wurtzite-type GaN with magnesium substituted on 16.7% and titanium on 16.7% of the cation sites, film orientation (0001), -2% biaxial strain, single quasi-random Ga$_{32}$Mg$_{8}$Ti$_{8}$N$_{48}$ supercell, mono-domain / PBEsol (remark: the same calculation in r2SCAN+rVV10 missed its lab check) / piezoelectric constant d33,f of a clamped film (along its normal): 2.28 pm/V
a-TiO$_{2}$ slab with 4.1 surface OH per nm², reaction O-H* + Ru(EtCp)2 → O-Ru(EtCp)* + EtCpH (Ru(EtCp)2 = bis(ethylcyclopentadienyl)ruthenium) at a full inhibitor layer of bis(dimethylamino)dimethylsilane (bound by SiMe2(NMe2)2 + H* → SiC4H12N* + C2H7N; 2.0 per nm²), less one molecule per cell,, A = 1.46 nm², P = 10 Pa / transition-state theory on optB88-vdW//r²SCAN+rVV10 (remark: not checked against measurements; from a constrained structure, not a true saddle; one patch of a glass that a learned potential made; with estimated vibrations) / log10 of the net rate per site in s⁻¹, ignoring competing reactions (150 °C): -11.5 / log10 of the net rate per site in s⁻¹, ignoring competing reactions (250 °C): -8.8 / log10 of the net rate per site in s⁻¹, ignoring competing reactions (350 °C): -6.8
perovskite BaTiO$_{3}$:Zr (4 Zr_Ti per 8 f.u.), Cc (No. 9), one stress-free SQS cell, pseudocubic setting with a ≤ b ≤ c / r²SCAN+rVV10 (remark: not checked against measurements; the cell is polar, so this may be a frozen ferroelectric's response; includes local shifts around the defects) / ionic polarization from formal charges: 11.7 μC/cm²
isolated neutral Rb–Mo atom pair, lowest-energy spin-unrestricted solution found / scalar-relativistic r²SCAN / net number of unpaired spins (2.4 Å apart): 5 / net number of unpaired spins (2.6 Å apart): 5
t-phase Hf$_{0.5}$Zr$_{0.5}$O$_{2}$ (P42/nmc) doped with 6.25% Nb (cation-site basis) and 3.12% N (anion-site basis), fully relaxed, single Hf$_{15}$Zr$_{15}$Nb$_{2}$O$_{62}$N$_{2}$ SQS / r²SCAN+rVV10 / effective coordination number of Nb: 4.4 / mean bond length of Nb: 1.945 Å / effective coordination number of Hf: 6.5 / mean bond length of Hf: 2.134 Å / effective coordination number of Zr: 6.7 / mean bond length of Zr: 2.154 Å
bare W(110) versus amorphous Si$_{3}$N$_{4}$ with 4.3 NH$_{2}$ and 4.3 NH per nm², initial uptake of Mo(CO)6 after the inhibitor pyrrole (100 Pa; a layer with a one-molecule gap in each cell wherever it stays), precursor supplied at 10 Pa / transition-state theory on rev-vdW-DF2//r²SCAN+rVV10 (no better than guessing on published processes) (remark: this method missed its lab check on sticking probabilities; first steps on ideal surfaces, not a film's selectivity; one patch of a glass that a learned potential made; the slab has a lower form; this approach missed its lab check on selectivity; uptake on Si3N4 is rough; uptake on W(110) is rough) / log10 of the uptake rate on W(110) over that on Si3N4 (150 °C): 9.2 / log10 of the uptake rate on W(110) over that on Si3N4 (250 °C): 6.1
CCHCHCHC dissociation into CHCHCHC and atomic C on the Al-terminated (001) surface of θ-CuAl$_{2}$ / r²SCAN+rVV10//rev-vdW-DF2 (remark: not checked against measurements) / reaction energy (each species adsorbed separately): 0.66 eV
a-Al$_{2}$O$_{3}$ slab with 7.2 surface OH per nm², reaction Mo(CO)6 → Mo(CO)5* + CO at a full inhibitor layer of hexanethiol (bound by HexSH + OH* → C6H13S* + H2O; 4.5 per nm²), A = 1.11 nm², P = 10 Pa / transition-state theory on r²SCAN+rVV10 (remark: not checked against measurements; from a constrained structure, not a true saddle; one patch of a glass that a learned potential made; the final products' energy is unknown; the slab has a lower form; with estimated vibrations) / log10 of the net rate per site in s⁻¹, ignoring competing reactions (150 °C): -56.2 / log10 of the net rate per site in s⁻¹, ignoring competing reactions (250 °C): -45.5 / log10 of the net rate per site in s⁻¹, ignoring competing reactions (350 °C): -38.2